{"compound": "rhombohedral CuLaO₃", "system": "(101̄0) in-plane biaxial strain of -1.5%, no out-of-plane cell relaxation", "method": "DFT-PBEsol", "remark": "without LO-TO splitting", "highest phonon wavenumber at q = 0 (without LO–TO splitting) [cm-1]": 633}
{"compound": "Al3PNSb", "space_group": "P3m1", "method": "PET-OMAD-S (machine-learned potential)", "isotropic shear modulus μ (Hill approximation) [GPa]": 17.83, "VRH-averaged elastic modulus E [GPa]": 49.49, "elastic stiffness c11 [GPa]": 76.40, "elastic stiffness c12 [GPa]": 58.05, "elastic stiffness c13 [GPa]": 70.71, "elastic stiffness c33 [GPa]": 163.8}
{"compound": "orthorhombic TaLaO₄", "system": "under biaxial strain of -1.5% in the (100) plane", "method": "DFT-HSE06", "calculated E_gap [eV]": 4.85}
{"compound": "Ta3Ru", "space_group": "P4/mmm", "method": "DFT-r2SCAN", "length of lattice vector a [Å]": 3.201, "c-axis lattice parameter [Å]": 6.560, "density [g/cm^3]": 15.91, "average distance from each atom to its closest neighbor [Å]": 2.781, "shortest interatomic distance involving Ru [Å]": 2.766}
{"compound": "ZnAgAu₂Ti₂Mg₂", "space_group": "#115", "method": "rVV10", "volume per atom [A^3/atom]": 17.5}
{"compound": "AlNaRb₂H₆", "space_group": "#225", "method": "DFT-PBEsol", "low-frequency dielectric constant": 7.9}
{"compound": "HfSn₂S₂Se₄", "space_group": "#156", "method": "rVV10", "remark": "doubtful: two programs disagree under rVV10", "directionally averaged hole effective mass (harmonic mean) [m_0]": 0.784}
{"compound": "SnPbSc₂O₆", "space_group": "#146", "system": "under biaxial strain of +3% in the (0001) plane", "method": "DFT-r2SCAN", "volume per atom [A^3/atom]": 13.5}
{"compound": "In₃NAs₂", "space_group": "#156", "system": "uniaxial [0001] strain of +3%", "method": "WC", "near-Fermi-level density of states (DOS, window half-width ≈ 0.2 eV) [states/eV per atom]": 0.159}
{"compound": "CuNiO2", "space_group": "C2/m", "system": "+1% biaxial strain in the (001) plane", "method": "r2SCAN+rVV10", "remark": "doubtful", "magnetic moment per atom [Bohr magnetons per atom]": 0.25}
{"compound": "VWTiC₃", "space_group": "#156", "system": "under biaxial strain of +1% in the (101̄0) plane", "method": "DFT-PBEsol", "min. optical phonon freq. at Γ (imag. as negative) [cm-1]": 110.8}
{"compound": "Fe₄Re", "space_group": "#139", "method": "SCAN", "remark": "doubtful: it includes the strain energy of another functional's geometry", "ΔH_f [eV atom⁻¹]": -0.03}
{"compound": "CuTiMg₂", "space_group": "#139", "method": "PET-OMat-S (machine-learned potential)", "elastic stiffness c44 [GPa]": 59.29, "Poisson's ratio from the Hill-averaged bulk and shear moduli": 0.256, "aggregate compressional wave velocity V_P [km/s]": 5.613, "polycrystalline transverse sound velocity [km/s]": 3.214, "θ_D^el [K]": 407.9}
{"compound": "AlPdCaSi₂", "space_group": "#119", "method": "SevenNet-0 (machine-learned potential)", "min. optical phonon freq. at Γ (imag. as negative) [cm-1]": -65.84}
{"compound": "Zn₃Hg₂S₄Se", "space_group": "#44", "method": "r2SCAN+rVV10", "m_e* [m_0]": 0.11}
{"compound": "Pt3Au", "space_group": "Cmmm", "method": "optB88-vdW", "near-Fermi-level density of states (DOS, window half-width ≈ 0.2 eV) [states/eV per atom]": 1.264}
{"compound": "PdNiSc₂", "space_group": "#123", "method": "WC", "remark": "doubtful", "near-Fermi-level density of states (DOS, window half-width ≈ 0.2 eV) [states/eV per atom]": 0.617}
{"compound": "BiInLi₂Cl₆", "space_group": "#148", "method": "DFT (LDA)", "remark": "doubtful: it includes the strain energy of another functional's geometry", "ΔH_f [eV atom⁻¹]": -1.42}
{"compound": "Ga₂AuCu₅", "space_group": "#139", "method": "DFT-PBEsol", "volume per atom [A^3/atom]": 12.9}
{"compound": "MgB₂C₂", "space_group": "#140", "method": "DFT-PBEsol", "ΔH_f [eV atom⁻¹]": -0.02}
{"compound": "TiHf₃Zr₄Ge₄", "space_group": "#121", "method": "PET-MAD-S 1.6 (machine-learned potential)", "remark": "without LO-TO splitting", "highest phonon wavenumber at q = 0 (without LO–TO splitting) [cm-1]": 273}
{"compound": "Rh₅Ru", "space_group": "#65", "method": "DFT-PBEsol", "remark": "without LO-TO splitting", "highest phonon wavenumber at q = 0 (without LO–TO splitting) [cm-1]": 241}
{"compound": "SrThBr6", "space_group": "R-3", "method": "PET-MAD-S 1.6 (machine-learned potential)", "ΔH_f [eV atom⁻¹]": -2.27}
{"compound": "CuIrW₂", "space_group": "#139", "method": "DFT-r2SCAN", "min. optical phonon freq. at Γ (imag. as negative) [cm-1]": 93.49}